Computed values

Formula & Symmetry & System & Theory & Remark & Surface energy [J/m2] \\
\hline
PtNiSi$_{2}$ & P4mm & (1 1 0) facet, 4.6 Å thin film & PBE & doubtful: it includes the strain energy of another functional's geometry & 0.82 \\
Co$_{2}$Cu$_{2}$Al & Imm2 & (1 1 0) facet, 6.2 Å thin film & LDA & doubtful: it includes the strain energy of another functional's geometry & 2.24 \\